Simulation summary

DFT (PBE) run on Al1 Re1 Si1 in No. 107 finished: formation energy per atom = -0.46 eV atom⁻¹
r²SCAN+rVV10 run on Cs2Li2Al3Cl13 in P1 finished: formation energy per atom = -2.05 eV atom⁻¹
r²SCAN+rVV10 run on Cs2Li2NiO4 in P-1 finished: formation energy per atom = -1.42 eV atom⁻¹
DFT (PBE) run on Ca2 Hg1 Sn1 in No. 225 finished: formation energy per atom = -0.67 eV atom⁻¹
r²SCAN+rVV10 run on Cl6 Mo1 Rb1 V1 in No. 156 finished: formation energy per atom = -1.68 eV atom⁻¹
DFT (PBE) run on K5Mn6Sb4As2 in I4/mmm finished: formation energy per atom = -0.24 eV atom⁻¹
r2SCAN meta-GGA run on Ag2 F8 Zr1 in No. 12 finished: formation energy per atom = -2.50 eV atom⁻¹
r²SCAN+rVV10 run on Cl2 Pd1 in No. 15 finished: formation energy per atom = -0.68 eV atom⁻¹; vs measured: Cl2 Pd1 (phase not stated): formation enthalpy = -171.5 kJ/mol (298 K)
r2SCAN meta-GGA run on C2 Fe1 Li1 O6 in No. 148 finished: formation energy per atom = -1.67 eV atom⁻¹
r2SCAN meta-GGA run on B2 Be2 O5 in No. 44 finished: formation energy per atom = -2.65 eV atom⁻¹
DFT (PBE) run on Br4 I2 Pd1 Rb2 in No. 139 finished: formation energy per atom = -0.92 eV atom⁻¹
r²SCAN+rVV10 run on Be13 Zr1 in No. 226 finished: formation energy per atom = -0.21 eV atom⁻¹